Calculated properties

Q: What does hybrid DFT (HSE06) give for the Mg2Pd4AuBi(11-20) surface [R-3m] (11.3 Å film)?
A: The work function is 4.31 eV.

Q: What does mTASK give for a 2D form of BiTeSe4 [P2/m] (2 layers)?
A: The work function is 5.72 eV.

Q: What does DFT-PBEsol give for the FePdNi3(001) surface [P-1] (10.7 Å film)?
A: The work function is 4.50 eV.

Task: estimate the r²SCAN+SOC result for the (11-20) surface of WTi2VC4 [R3m] (6.0 Å film).
Answer: work function 4.05 eV